When the reaction Co(C5H5)* + H2 → CoH* + CpH on amorphous SiO2 surface with an OH density of 4.1 nm⁻² and chemisorbed O-Co(C5H5)* formed when cobaltocene reacts at O-H* and releases CpH (1.45 nm² supercell, gas pressure 10 Pa) is calculated with transition-state theory on rev-vdW-DF2//r2SCAN+rVV10 (remark: not checked against measurements; a spin crossing wasn't calculated; one patch of a glass that a learned potential made; the precursor's own reaction is doubtful; the slab has a lower form), the Arrhenius activation energy of the reaction from the adsorbed state (250 °C) is 0.67 eV, the log10 of the rate constant of the reaction from the adsorbed state in s⁻¹ (250 °C) is 5.7, the log10 of the reverse rate constant in s⁻¹ (250 °C) is 12.5 and the log10 of the forward rate per site in s⁻¹, ignoring the reverse reaction (250 °C) is 2.6.

When the reaction Hf(NMe2)4 → C8H23HfN4* + H* (by C-H scission; Hf(NMe2)4 = tetrakis(dimethylamido)hafnium) at a full inhibitor layer of phenylphosphonic acid (bound by PhPO3H2 → PC6H6O3* + ½ H2; 2.0 per nm²), less one molecule per cell, on bare W(110) (1.48 nm² cell, gas at 10 Pa) is calculated with transition-state theory on optB88-vdW//r2SCAN+rVV10 (remark: not checked against measurements; with estimated vibrations), the Arrhenius activation energy of the reaction from the adsorbed state (250 °C) is 0.34 eV, the log10 of the rate constant of the reaction from the adsorbed state in s⁻¹ (250 °C) is 9.8, the log10 of the reverse rate constant in s⁻¹ (250 °C) is 6.8 and the log10 of the reaction probability per collision (250 °C) is 0.0.